Computed values

Mo2PtCu (Pmm2) was studied in EAM (force field), where its bulk modulus equals 128 GPa.

Within PET-MAD-S 1.6 (machine-learned potential), Ba2Zn4Al2SiGe (Amm2) (-0.75% uniaxial strain along [001]) is found to have a volume of 21.5 Å³/atom.

Nb4Co (Fmmm) was studied in r2SCAN (remark: without LO-TO splitting), where its top optical phonon equals 238 cm-1.

Within HSE06, Hf3Si4C7 (R3m) (remark: doubtful) is found to have a hole mass (harmonic mean over directions) of 0.668 m_e.

TiMo2Co (Imm2) was studied in WC, where its density of states within about 0.2 eV of the Fermi level equals 0.962 states/eV per atom, its mean Fermi velocity equals 2.990 10⁵ m/s, its spin polarisation near the Fermi level equals -3.21 % and its largest spin moment on one atom equals 1.181 μB.

Ga2AlB3N2P4 (Cm) (+0.75% biaxial strain in the (001) plane) was studied in r2SCANh, where its calculated band gap equals 1.03 eV.

ilmenite-type zinc metatitanate (+0.75% uniaxial strain along [0001]) was studied in r2SCAN, where its static permittivity equals 24.6. In the lab, unstrained ZnTiO3 (R-3) shows a static permittivity of 21 (ceramic, microwave frequency).

Ba4Zn2Bi3P (Cm) was studied in MACE-MPA-0 (machine-learned potential) (remark: without LO-TO splitting), where its top optical phonon equals 215 cm-1.